Crystal & Symmetry & Case & Functional & Remark & Result \\
\hline
SiH$_2$I$_2$ on Si-terminated tetragonal WSi$_2$(112) & - & - & r²SCAN+rVV10//rev-vdW-DF2 & the same calculation in rev-vdW-DF2 missed its lab check & adsorption energy (negative if bound) -0.66 eV; formation energy (against HI(g), SiH4(g) and H2(g)) -2.06 eV \\
α-Al$_2$O$_3$(0001) (hydroxylated, bridging OH: 15.3 nm⁻²) & - & band of the Si-O stretch of O bonded to two Al and Si (one mode per cell) at the reacting site after the step O-H* + SiCl4 → O-SiCl3* + HCl, cell area 1.4 nm² & r²SCAN+rVV10 & the product may have lower forms & mean length of the stretching bonds 1.581 Å; Cartesian force constant between the bond's two atoms (along the bond) 34.2 eV/Å² \\
N_Si defect 2.3 Å beneath the Mo/Si-terminated tetragonal MoSi$_2$(110) surface & - & N displaced from the lattice site after relaxation & BEEF-vdW on rescaled rev-vdW-DF2 geometries & the same calculation in rev-vdW-DF2 missed its lab check on pure metals & substitution energy (N taken from gaseous NH3 minus 3/2 H2, Si returned to solid Si) 3.81 eV; segregation energy (from the like site 4.5 Å deep, negative if this site is favored) -0.33 eV \\
B-doped wurtzite GaN with B on 8.33% of cation sites & - & (0001) film, equibiaxial strain +1%, one SQS realization, cell contents Ga$_{44}$B$_4$N$_{48}$ & r²SCAN+rVV10 & - & effective coordination number of Ga 4.0; mean bond length of Ga 1.948 Å; effective coordination number of B 4.0; mean bond length of B 1.659 Å; effective coordination number of N 3.7; mean bond length of N 1.899 Å \\
perovskite CaTiO$_3$ with 1 Ti replaced by Hf in a supercell of 8 formula units & - & stress-free, space group P1, pseudocubic axes a ≤ b ≤ c & PBEsol on r²SCAN+rVV10 geometries & not checked against measurements & mean Born effective charge of Hf along a 6.28 e; mean Born effective charge of Hf along b 6.28 e; mean Born effective charge of Hf along c 6.40 e; mean Born effective charge of O along a -3.02 e; mean Born effective charge of O along b -3.02 e; mean Born effective charge of O along c -3.00 e \\
elementary step CH$_3$Cl* + * → CH$_3$* + Cl* on Mo$_3$Si(110) with Si termination & - & - & RPBE//rev-vdW-DF2 & not checked against measurements & reaction energy (each species adsorbed separately) -1.22 eV \\
gaseous Rh(CO)3(NO)⁺ & - & doublet, cation of: tricarbonyl(nitrosyl)rhodium & ωB97X-D3(BJ) & - & zero-point energy 0.858 eV \\
F_O in amorphous In-Ga-Zn-O (In:Ga:Zn = 2:1:1) & - & on a fourfold O site with Zn (1.91, 1.95 Å) and In (2.18, 2.28 Å) neighbors in the pristine host, Fermi energy at the conduction band edge, with respect to ½F$_2$ and ½O$_2$ & HSE06 (relaxed in HSE06) & a learned potential made the glass; not checked against measurements; one site in one model & formation energy (charge +1) -0.89 eV \\
bond-breaking step that turns adsorbed ScI$_3$ into adsorbed ScI$_2$ plus iodine adatom on Al/Sc-terminated Al$_3$Sc(111) & - & - & r²SCAN+rVV10//rev-vdW-DF2 & the same calculation in rev-vdW-DF2 missed its lab check & activation barrier from the adsorbed reactant 0.75 eV; energy of the transition state relative to the gas-phase reactant -2.96 eV \\
MgAl$_2$O$_4$ spinel & Fd$\bar{3}$m & point defect Fe$_\text{Al}$, each chemical potential set to the energy per atom of the pure element & HSE06 & a hybrid suits this metal reservoir poorly; not checked against measurements & formation energy with Fermi level in mid gap 3.81 eV; most stable charge with Fermi level in mid gap 0.00 e; formation energy with Fermi level at valence band top (charge +2) 1.84 eV; formation energy with Fermi level at valence band top (charge +1) 2.30 eV; formation energy with Fermi level at valence band top (charge 0) 3.81 eV; formation energy with Fermi level at valence band top (charge -1) 8.10 eV \\
amorphous Si$_{52}$N$_{56}$H$_{16}$ (a model of Si-rich SiN:H at 13 at.% H concentration) & - & reaction Si-N + H2 → Si-H + H-N of one molecule with one Si-N bond, single typical site: bond length 1.71 Å, Si under attack with 4 N neighbors, departing N with 3 Si neighbors and angles to the bond of 105° and 117° & PBE0-D3(BJ) on r²SCAN+rVV10 geometries & barely checked against measurements; the glass is a bond-switching model; other bonds change too; probably about 0.2 eV too low, to judge by coupled cluster on molecules; the attacked bond doesn't fully break & transition-state energy (relative to the free gas and the empty glass) 2.20 eV; activation barrier (from the molecule's lowest state beside the bond) 2.32 eV \\
anatase TiO$_2$ & - & V$_\text{O}$–V$_\text{Ti}$ complex, Q = -1, S = 1/2, point group ~Cs & PBEsol on HSE06 geometries & this charge is never the stable one & net spin on all the O atoms 1.07 electrons; net spin on all the Ti atoms -0.07 electrons \\
amorphous In-Zn-O with In:Zn = 2:1 & - & Zn atom (with a share of the trapped electrons; neighbours O at 1.98, 2.00 and 2.09 Å; nearest metal In at 2.58 Å; 1.82 Å from the defect) at an O vacancy (charge 0; the missing O was bonded to 3 In and 1 Zn; nearest metals In at 1.7 Å, Zn at 1.8 Å, In at 2.2 Å, In at 3.0 Å and In at 3.3 Å) & LAK on r²SCAN geometries & such values missed their lab check; a learned potential made the glass; it may ionize in a larger cell & quadrupole coupling C_Q of ⁶⁷Zn -21.3 MHz; field-gradient asymmetry η 0.04 \\
elementary step SiBr$_2$CH$_3$* + * → SiBrCH$_3$* + Br* on NbSi$_2$(10$\bar{1}$2) with Si termination & - & - & r²SCAN+rVV10//rev-vdW-DF2 & not checked against measurements & reaction energy (each species adsorbed separately) -0.61 eV \\
organosilica glass (SiCOH) with Si:CH3 = 3:2 (model composition Si$_{27}$C$_{18}$O$_{45}$H$_{54}$) & - & reaction Si-CH3 + H2 → Si-H + CH4 of one molecule with one Si-CH3 bond, single site chosen for a low-energy transition state: bond length 1.83 Å, Si under attack with 3 O and 1 C neighbors, departing C with 3 H and 1 Si neighbors and angles to the bond of 110°, 111° and 113° & r²SCAN+rVV10 & barely checked against measurements; the glass is a bond-switching model; other bonds change too; probably about 0.2 eV too low, to judge by coupled cluster on molecules & transition-state energy (relative to the free gas and the empty glass) 2.80 eV; activation barrier (from the molecule's lowest state beside the bond) 2.84 eV \\
sinoite (Si$_2$N$_2$O) & - & V$_\text{O}$–V$_\text{Si}$ complex, charge -3, spin 1/2, about C1 symmetry, nucleus: Si with 3 N at 1.74 to 1.76 Å, with the most spin & PBEsol on HSE06 geometries & - & net spin on the atom (in its Voronoi cell) 0.651 electrons \\
a-InGaZnO$_4$ (cooling rate 270 K/ps) & - & O atom (neighbours Zn at 1.92 Å (which has 4 O), Zn at 2.03 Å (4 O), In at 2.09 Å (6 O), In at 2.28 Å (6 O); 1.77 Å from the defect) at an O vacancy (charge +2; the missing O was bonded to 1 In, 1 Ga and 2 Zn; nearest metals Zn at 1.6 Å, In at 2.3 Å, Zn at 2.3 Å, Ga at 2.7 Å and In at 3.4 Å), spectral broadening 1 eV, measured ZnO peak used as the energy calibration standard & r²SCAN with a full core hole & such values missed their lab check; a learned potential made the glass & onset of the O K-edge absorption (where the cross-section reaches 0.25 Mb) 531.86 eV; centroid of the O K-edge absorption (over 528 to 548 eV) 538.53 eV; peak energy of the O K-edge absorption (1st of 3 peaks) 533.7 eV; peak energy of the O K-edge absorption (2nd of 3 peaks) 537.0 eV; peak energy of the O K-edge absorption (3rd of 3 peaks) 541.7 eV \\
RhF$_4$ on Si-terminated MnP-type RhSi(011), axes b < a < c & - & - & detailed balance with unit sticking on optB88-vdW//rev-vdW-DF2 & the same calculation in rev-vdW-DF2 missed its lab check on binding energies & log10 of the desorption rate constant in s⁻¹ (200 °C) -45.7; log10 of the desorption rate constant in s⁻¹ (300 °C) -34.7; log10 of the desorption rate constant in s⁻¹ (400 °C) -27.0 \\
β-Si$_3$N$_4$(0001) surface terminated with 6.0 NH$_2$ and 6.0 NH per nm² & - & band of the bend of NH bonded to two Si (the higher in wavenumber of 2 such; 2 modes per cell) at the reacting site before the step N-H* + MoCl5 → N-MoCl4* + HCl, cell area 1.5 nm² & r²SCAN+rVV10 & not checked against measurements & infrared intensity (per cell, field normal to the surface) 24 km/mol \\
organosilicate glass (SiCOH) with one methyl group to each Si (modelled as Si22C22O33H66) & - & one Xe atom, at one cell's bottleneck, centred 1.77 Å from the nearest atom of the undisturbed glass, closest contact Xe to H 2.82 Å & r²SCAN on r²SCAN+rVV10 geometries & not checked against measurements; the glass is a bond-switching model & barrier to permeation (highest point of the easiest path through the glass, relative to the free gas) 0.53 eV; barrier to diffusion (highest point of the easiest path through the glass, relative to the lowest site) 0.46 eV \\
monoclinic ZrO$_2$ & - & Cl$_\text{O}$–V$_\text{O}$ complex, charge -2, spin 1/2, on the O site with 4 Zr at a mean 2.21 Å and the O site with 3 Zr at a mean 2.09 Å, about C1 symmetry, nucleus: Zr with 7 O at 2.05 to 2.40 Å, 5.65 Å from the atom with the most spin & HSE06 & hardly checked against measurements for such a metal; the orbital term is left out, and may be large; the isotropic part lacks core polarization & axial ⁹¹Zr hyperfine coupling b (A∥ = a + 2b) 0.70 MHz \\
bare Cu(111) & - & surface Cu atom (bonded to 9 Cu, and to Ge of the adsorbate; level with the adsorbate-free surface's top heavy atom; one of 3 alike) beside reacted GeH2 (split into Ge (on Cu) and 2 × H (on Cu)), coverage 1.14 per nm² & RPBE ΔSCF on r²SCAN+rVV10 geometries & its lab check passed, but had no case like this; other products may be lower & core-level Cu 2p3/2 binding energy (from the Fermi level, calibrated to one measured line) 932.89 eV; core-level Cu 2p3/2 binding-energy shift (relative to the substrate's own line) 0.08 eV \\
amorphous SiBCN with 8% H (modelled as Si28B24N54C8H10) & - & reaction B-N + H2O → B-OH + H-N of one molecule with one B-N bond, at one 1.51 Å bond picked as typical, with the attacked B bonded to 2 N and 1 C, and the leaving N to 1 B and 2 Si at angles of 124° and 140° to the bond, at the transition state & r²SCAN+rVV10 & the glass is a bond-switching model & Bader charge of the attacked B 2.20 e; Bader charge of the leaving N -2.11 e; Bader charge of the molecule's O -1.38 e; Bader charge of the transferred H 0.59 e \\
gas-phase dissociative electron attachment e⁻ + ZnEt2 → ZnEt⁻ + C2H5 & - & - & ωB97M-V//ωB97X-D3(BJ) & not checked against measurements & thermochemical threshold energy at 0 K 2.03 eV \\